PbTiO3 in Pm-3m, on the lattice of PbWO3 by PBEsol => lowest ω$_{opt}$(Γ) (< 0 if imaginary) -217.1 1/cm
triclinic ZnAlGaSe$_{2}$STe in No. 1 by HSE06 => lowest ω$_{opt}$(Γ) (< 0 if imaginary) 76.24 1/cm
trigonal Ta$_{5}$W in No. 164 by HSE06 => lowest ω$_{opt}$(Γ) (< 0 if imaginary) 105.5 1/cm
Mg2TiO4 in C2/m by r²SCAN+D3(BJ) => lowest ω$_{opt}$(Γ) (< 0 if imaginary) -165.8 1/cm, orientationally averaged electronic relative permittivity ε$_{r}$,∞ 3.849, polarization-averaged long-wavelength refractive index 1.962; vs experiment: Mg2TiO4 (cubic, Fd-3m): refractive index 1.959 (at 589 nm)
Ga3BP4 in P-4m2 by PBEsol => lowest ω$_{opt}$(Γ) (< 0 if imaginary) 86.03 1/cm, average lattice thermal conductivity at 300 K 38.13 W/(m K), κ$_{lat}$ ⊥ c at 300 K 41.22 W/(m K), lattice thermal conductivity κ$_{L}$ along c at 300 K 31.95 W/(m K), Tr(κ$_{L}$)/3 at 300 K with zero isotopic mass variance 40.08 W/(m K)
trigonal B$_{2}$Al$_{4}$AsSb$_{5}$ in No. 156, +2.25% shear deformation between [0001] and [1$\bar{1}$00] by r²SCAN => lowest ω$_{opt}$(Γ) (< 0 if imaginary) 35.04 1/cm
tetragonal Ni$_{5}$Au in No. 123 by r²SCAN => lowest ω$_{opt}$(Γ) (< 0 if imaginary) 74.40 1/cm
tetragonal NaLiIn$_{2}$Te$_{4}$ in No. 82, +1.5% shear deformation between [001] and [100] by r²SCAN => lowest ω$_{opt}$(Γ) (< 0 if imaginary) 38.00 1/cm, orientationally averaged electronic relative permittivity ε$_{r}$,∞ 5.971, polarization-averaged long-wavelength refractive index 2.444
hexagonal Ti$_{2}$Sn in No. 194, biaxial ε$_{∥}$ = -1.5%, (0001) plane by HSE06 => lowest ω$_{opt}$(Γ) (< 0 if imaginary) 92.17 1/cm
D022 TaAl$_{3}$ in No. 139, biaxial ε$_{∥}$ = +2%, (001) plane by optB86b-vdW => lowest ω$_{opt}$(Γ) (< 0 if imaginary) 154.4 1/cm
monoclinic NbMoSi$_{4}$ in No. 12, at 3 GPa by r²SCAN => lowest ω$_{opt}$(Γ) (< 0 if imaginary) 203.2 1/cm
3R-MoSe$_{2}$ in No. 160, uniaxial [11$\bar{2}$0] strain of +1.5% by GFN1-xTB (tight binding) => lowest ω$_{opt}$(Γ) (< 0 if imaginary) 128.3 1/cm